Formula; Space group; Functional; Colour CIELAB (L*); Colour CIELAB (a*); Colour CIELAB (b*); Colour CIELAB (C*)
ScNiCuGa; F-43m, No. 216; r2SCAN meta-GGA; 77; 2; 15; 15